Computed values

Crystal & Case & Functional & Remark & Binding energy (positive if bound) relative to 2 separate atoms of interstitial F 7.0 Å into the amorphous InGaZnO4 (Fermi level at the VBM of amorphous InGaZnO4) [eV] \\
\hline
an O vacancy with added 2 F near the interface of amorphous SiO2 on amorphous InGaZnO4 (model 2) & 3.2 Å into the amorphous InGaZnO4 from interface 1 & DFT-HSE06 & one site in one model; a nearby site is lower; a lower state of another sort isn't counted; a lower structure may be missing; includes a wider rearrangement of the stack; not checked against measurements & 3.53 \\